{"compound": "RhPtIn2", "space_group": "P4/mmm", "method": "DFT (r2SCAN)", "average Bader charge of Rh [e]": -0.64, "average Bader charge of Pt [e]": -0.96, "average Bader charge of In [e]": 0.80}
{"compound": "Hf4FeP", "space_group": "P4/mcc, tetragonal", "method": "DFT (r2SCAN)", "V_zz at the P nucleus [×10²¹ V/m²]": 7.23, "phosphorus electric field gradient (EFG) asymmetry parameter": 0.00}
{"compound": "BaAgB9O15", "space_group": "R3c, rhombohedral", "method": "DFT (r2SCAN)", "shear elastic modulus [GPa]": 18.7, "modulus of elasticity [GPa]": 50.8, "Poisson ratio": 0.36, "density ρ [g/cm^3]": 3.04, "B [GPa]": 58.4, "elastic anisotropy index Aᵁ": 3.4}
{"compound": "Ce2MnCoSb2O2", "space_group": "Pm, monoclinic", "method": "DFT (r2SCAN)", "magnetization M [μ_B/atom]": 0.0}